First-principles data

At the BEEF-vdW level, C15 YFe₂ shows a cell volume per atom of 16.6 Å^3/atom.
According to r²SCAN+rVV10, Fe1 P4 Si4 (P1, No. 1) has a bulk modulus K of 123 GPa.
At the r²SCAN level, O1 Re1 Sc3 (C2/m, No. 12) shows a magnetic moment of 0.00 μ_B/atom.
At the r²SCAN+rVV10 level, Si4 Y2 Zr3 (P2₁/c, No. 14) shows a cell volume per atom of 20.1 Å^3/atom.
According to r²SCAN, the (100) facet of Fe1 Mn1 P2 (Pmc2₁, No. 26) has a workfunction of 5.07 eV.
According to GGA-PBEsol, the (101) facet of B2 C2 Y1 (P4/mbm, No. 127) has a surface energy of 2.01 J m⁻².
At the r²SCAN+rVV10 level, Au1 Bi1 K2 (Cmcm, No. 63) shows a formation energy from the elements of -0.50 eV/atom.
At the r²SCAN level, Al2 B6 Sc1 (P6/mmm, No. 191) shows a shear modulus of 109 GPa and a Young's modulus E of 277 GPa.
At the r²SCAN+rVV10 level, Cl6 Li1 Rb2 Sb1 (Fm3̄m, No. 225) shows a cell volume per atom of 27.2 Å^3/atom.
At the DD-RSH-CAM with spin-orbit coupling level, Cs2MgBr4 (I4/mmm) shows a theoretical bandgap difference (lowest direct − fundamental, DD-RSH-CAM) of 0.12 eV.
According to r²SCAN, Hf4 In5 Mn2 (P2/m, No. 10) has a formation energy of the most stable exchange antisite pair of 1.00 eV.
At the r²SCAN level, N1 Sc2 Zn1 (Cmcm, No. 63) (face: (0 1 0)) shows a γ_(010) for the most stable termination of 1.60 J m⁻² and a (010) work function for the energetically most favorable termination of 3.08 eV.
At the r²SCAN level, the (100) facet of Ga2 Mg1 N4 Sn1 (I4̄, No. 82) shows a surface energy of 2.16 J m⁻².
At the RPBE level, the (100) facet of Ba1 O12 Ru6 (P4/n, No. 85) shows a H adsorption energy (RPBE) of -0.898 eV.
At the r²SCANh level, silver metasilicate (P2₁2₁2₁, No. 19) shows a theoretical minimum direct energy gap of 1.85 eV, a ρ_calc of 6.03 g/cc and a ΔE vs. competing phases of 8 meV/atom. Measurements on it find a density of 6070 kg/m³ (orthorhombic).
According to r²SCAN, the (001) facet of B4 Co2 Ta1 (Immm, No. 71) (spin polarisation off) has a surface energy of 2.79 J m⁻².
According to r²SCAN, Mg1 Y3 (P6₃/mmc, No. 194) has a magnetic moment of 0.00 μ_B/atom.
According to r²SCAN, Al24 Ca16 Cr3 O64 Te1 (I4̄, No. 82) has a cell volume per atom of 14.8 Å^3/atom.
According to r²SCAN, the (001) facet of Rh1 W1 (Pmma, No. 51) has a ΔE_ads(H₂O) at the r²SCAN level of -0.46 eV, a ΔE_ads(NH₃) at the r²SCAN level of -0.83 eV and a H₂O adsorption energy minus NH₃ adsorption energy with the r2SCAN meta-GGA functional of 0.37 eV.
At the r²SCAN+rVV10 level, gadolinium antimonide (Fm3̄m, No. 225) shows a ρ_calc of 7.64 g/cc, a ΔE vs. competing phases of -214 meV/atom, an energy of cohesion of 4.90 eV/atom and a DOS at E_F of 0.12 per eV per atom.
According to CCSD(T) on pairs of molecules (with Hartree-Fock, MP2 and D4 for the rest), SiF4 (I-43m) has a lattice energy from coupled cluster with singles, doubles and perturbative triples of 28.3 kJ mol⁻¹.
According to r²SCAN+rVV10, the (010) facet of Ag1 Cd1 In1 Se3 (C222₁, No. 20) has a surface energy of 0.48 J m⁻².
At the RPA, on RPBE's structures level, the (101̄0) facet of Bi1 Pd2 Te1 (P6̄m2, No. 187) shows a RPA adsorption energy of OH of 0.87 eV.
According to r²SCAN, the (131) facet of C6 Nb5 Ta1 (C2/m, No. 12) has an adsorption energy of intact NH₃ (r²SCAN) of -0.92 eV.
At the r²SCAN+U level, Co1 Cu15 Lu16 O48 (P1̄, No. 2) shows a shear modulus of 71 GPa and a Young's modulus E of 184 GPa.
According to r²SCAN+U, Fe1 O8 W2 Y1 (P1̄, No. 2) has a formation energy from the elements of -2.48 eV/atom.
At the r²SCAN level, B6 V5 (Cmmm, No. 65) shows a ρ_calc of 5.59 g/cc, an energy of cohesion of 6.39 eV/atom and a DOS at E_F of 0.342 per eV per atom.
At the r²SCAN level, the (021) facet of Bi31 Cr1 O32 Se16 (Cmm2, No. 35) (remark: perhaps lowered by a distortion) shows a surface energy of 0.48 J m⁻².
According to r²SCAN, CaMg4Ga2 (Cmmm) has a bulk modulus K of 44 GPa.
At the GGA-PBEsol level, Ti1 Zn4 (Imma, No. 74) shows a formation energy from the elements of -0.16 eV/atom.
At the r²SCANh level, Y8MnTi4Sn3O28 (P2/m) shows a cell volume per atom of 11.9 Å^3/atom.
According to HSE06, H1 O5 P1 Sn1 (P1̄, No. 2) has a cell volume per atom of 11.7 Å^3/atom.